First-principles data

Q: What does RPBE ΔSCF on r2SCAN+rVV10 geometries give for a C atom (in C8H21N2Si; bonded to 2 H, N and C; one of 4 alike) of reacted SiH2(NEt2)2 (split into C8H21N2Si (on Co and Si) and H (on Co)) on adsorbate-free (111) surface of CoSi2 with Si/Co/Si as its top three atomic layers (surface coverage 0.91 nm⁻²) (remark: not checked against measurements; other products may be lower)?
A: The core-level C 1s binding-energy shift (relative to C bonded to 2 H, N and C in gaseous SiH2(NEt2)2, after adding the adsorbate-free surface's work function) is -0.08 eV.